First-principles data

crystal; symmetry; functional; calculated band gap [eV]
K3Ce3TiS8 (potassium cerium titanium sulfide); R-3m, No. 166; DFT-HSE06; 2.11
AgMnTeO6; P-31c, No. 163; DFT-HSE06; 0.45